Calculations on gaseous Au(CO) (name: carbonylgold) with ωB97M-V//ωB97X-D3(BJ) yield an Au 6s character of the added electron's orbital in the geometry-optimised anion of 88 %, a C 2p character of the added electron's orbital in the geometry-optimised anion of 5 % and an RMS radius of the excess-electron orbital in the relaxed anion of 2.0 Å.